Computed values

| crystal | symmetry | theory | result |
|---|---|---|---|
| LiMnF4 | I41md | r2SCAN+U | computed direct band gap 2.17 eV |
| Sc4Ni2InGe4 | C2/m | DFT-r2SCAN | L* 75; CIELAB red-green coordinate a* 1; CIELAB yellow-blue coordinate b* 2; colour coordinate C* (CIELAB) 3 |
| Y3AlSi3 | Cmcm | DFT-r2SCAN | formation enthalpy -0.81 eV per atom |
| Er2Pt | Pnma | DFT-r2SCAN | avg. Bader charge (Er) 1.39 e; avg. Bader charge (Pt) -2.78 e |
| WRu6Al5 | Cmmm | DFT-r2SCAN | W 5d projected DOS at the Fermi level (states/eV per W atom) 0.23; Ru 4d projected DOS at the Fermi level (states/eV per Ru atom) 0.83; Al 3p projected DOS at the Fermi level (states/eV per Al atom) 0.13 |
| Ba2PmBiO6 | C2/m | DFT-r2SCAN | atomic volume 16.5 Å^3/atom |
| cubic Rb2GeF6 | Fm-3m | DFT-r2SCAN | Eg (r2SCAN, no SOC) 7.34 eV |
| AuGaTe2 | Ibam | r2SCAN+rVV10 | Au 5d projected DOS at the Fermi level (states/eV per Au atom) 0.006; Ga 4s projected DOS at the Fermi level (states/eV per Ga atom) 0.002; Ga 4p projected DOS at the Fermi level (states/eV per Ga atom) 0.00; Te 5s projected DOS at the Fermi level (states/eV per Te atom) 0.00; Te 5p projected DOS at the Fermi level (states/eV per Te atom) 0.005 |
| KLi2SbS4 | I-42m | r2SCAN+SOC | r²SCAN bandgap including SOC 2.56 eV |
| C16H20CuMo6N6O22 | P-1 | r2SCAN+rVV10 shifted to the HSE06 gap | real part of the refractive index at 589 nm with the electric field 33° off the a axis 1.79; real part of the refractive index at 589 nm with the electric field 43° off the b axis 1.97; refractive index at 589 nm at 20° to the c axis 2.02 |
| Y2NiSb | Amm2 | DFT-r2SCAN | Y 4d projected DOS at the Fermi level (states/eV per Y atom) 0.68; Ni 3d projected DOS at the Fermi level (states/eV per Ni atom) 0.36; Sb 5s projected DOS at the Fermi level (states/eV per Sb atom) 0.006; Sb 5p projected DOS at the Fermi level (states/eV per Sb atom) 0.088 |
| RbTl3Br6 | P2_1/c | r2SCAN+rVV10 | electric field gradient (EFG) Vzz at rubidium nuclei 3.07 ×10²¹ V/m²; η of the EFG at Rb 0.62; Rb quadrupolar coupling constant CQ (absolute value) 9.92 MHz; frequency of the uppermost Rb NQR line 5.27 MHz |